Ti-terminated TiN(111) surface, free of adsorbates, etch step CH3F(g) → CH3 (on 3 Ti) + F (on 3 Ti) (CH3F breaking its C-F bond), 0.93 nm² cell by RPBE//r2SCAN+rVV10 (remark: not checked against measurements; its electronic state is in doubt; r2SCAN+rVV10's magnetism here may be an artefact) -> E_ads of the reactant prior to reaction (more negative = stronger binding) -0.02 eV, reaction energy with the separated reactants as the zero of energy -3.62 eV
cubic Ni3Al in Pm-3m, L12 structure, in tension along [111], other stresses relaxed by DFT (PBEsol) -> volumetric strain at a tensile strain of 1% 0.6 %, volumetric strain at a tensile strain of 2.5% 1.5 %, volumetric strain at a tensile strain of 5% 3.2 %, volumetric strain at a tensile strain of 7.5% 4.8 %, volumetric strain at a tensile strain of 10% 6.6 %
gaseous BHEt, name: ethylhydridoboron by G0W0@ωB97X-D3(BJ)//ωB97X-D3(BJ) (remark: not checked against measurements) -> EB of occupied level 1 (numbered from the HOMO, degenerate levels grouped) 8.1 eV, EB of occupied level 2 (numbered from the HOMO, degenerate levels grouped) 12.0 eV, EB of occupied level 3 (numbered from the HOMO, degenerate levels grouped) 12.2 eV, EB of occupied level 4 (numbered from the HOMO, degenerate levels grouped) 13.0 eV, EB of occupied level 5 (numbered from the HOMO, degenerate levels grouped) 13.3 eV, EB of occupied level 6 (numbered from the HOMO, degenerate levels grouped) 15.0 eV
orthorhombic Co2Si in Pnma, random distribution of Si on the Co sublattice, 3.1 per 100 lattice sites, or 5% of the Co sites, begun with parallel moments, atoms at rest, averaged over directions by LDA + Kubo-Greenwood on PBEsol geometries (remark: may be somewhat high, as the method gives the perfect crystal a resistivity too; unreliable and perhaps mostly an artifact, as the method gives even the perfect crystal a sizable resistivity; the host has few or slow carriers, so it may be off severalfold; any ferromagnetism of this host is weak, and may not be real) -> residual resistivity ρ_↑ of the spin channel parallel to the initial magnetic moments 220 μΩ cm, spin-down residual resistivity (spin antiparallel to the initial moments) 300 μΩ cm
α-quartz SiO2(10-10) with 7.6 vicinal silanols per nm², after replacing 5.3 OH per nm² by F, removal of one surface atom as SiF4(g), 1.31 nm² cell by HSE06//r2SCAN+rVV10 (remark: not checked against measurements; an upper bound) -> removal energy at the easiest site found, with any ligands taken from the surface 4.72 eV
2×1-reconstructed Si(001) with rebonded SB steps and no spectator adsorbates, reaction CH3* + H* → CH4(g) (recombinative desorption) at the two atoms of the upper terrace's last dimer (Si-CH3 and Si-H), 4.73 nm² cell by rev-vdW-DF2//r2SCAN+rVV10 (remark: not checked against measurements; its electronic state is in doubt; other bonds change too; the steps were kept buckled, though a level form with spins is lower in some methods) -> desorption energy of the gaseous product 0.05 eV
triclinic Ge4Se3S in P-1, P-for-Se substitution, an ordered alloy, on the 2i site with 3 Ge neighbours at a mean 2.56 Å by r2SCAN+rVV10 with HSE06 band edges + a hydrogenic model with r2SCAN's band mass (remark: this method missed its lab check) -> (0/-) thermodynamic transition level above the valence band edge 0.04 eV, (0/-) thermodynamic transition level below the conduction band edge 1.41 eV
gas-phase ligand-exchange reaction MoOF4 + BCl3 → MoOClF3 + BCl2F by r2SCAN-D4//ωB97X-D3(BJ) (remark: not checked against measurements) -> singlet TS enthalpy at 298 K with respect to the isolated reactants (step 1 of 2) 4.7 kJ/mol